Y2FeIn3 intermetallic (No. 194)
functional: r2SCAN
mean Bader atomic volume of yttrium: 18.4 Å³
mean Bader atomic volume of iron: 19.6 Å³
mean Bader atomic volume of indium: 27.3 Å³

SrAu intermetallic (No. 62)
functional: r2SCAN
mean Bader atomic volume of strontium: 21.1 Å³
mean Bader atomic volume of gold: 37.6 Å³

Sc3MnCu2 intermetallic (No. 123)
functional: r2SCAN
mean Bader atomic volume of scandium: 12.0 Å³
mean Bader atomic volume of manganese: 25.1 Å³
mean Bader atomic volume of copper: 22.7 Å³

titanium molybdenum gallium carbide TiMoGaC (No. 186)
functional: r2SCAN
mean Bader atomic volume of titanium: 9.5 Å³
mean Bader atomic volume of molybdenum: 14.0 Å³
mean Bader atomic volume of gallium: 18.8 Å³
mean Bader atomic volume of carbon: 10.8 Å³

Sc2Ag intermetallic (No. 139)
functional: r2SCAN
mean Bader atomic volume of scandium: 16.1 Å³
mean Bader atomic volume of silver: 30.5 Å³

Cu2NaSbCl6 (No. 148)
functional: r2SCAN+rVV10
mean Bader atomic volume of sodium: 8.9 Å³
mean Bader atomic volume of copper: 16.4 Å³
mean Bader atomic volume of antimony: 18.9 Å³
mean Bader atomic volume of chlorine: 29.4 Å³

Au5In (C2/m)
functional: r2SCAN
mean Bader atomic volume of gold: 18.7 Å³
mean Bader atomic volume of indium: 15.1 Å³

SrNiAuGa2 intermetallic (No. 129)
functional: r2SCAN
mean Bader atomic volume of strontium: 18.2 Å³
mean Bader atomic volume of nickel: 17.1 Å³
mean Bader atomic volume of gold: 28.0 Å³
mean Bader atomic volume of gallium: 17.3 Å³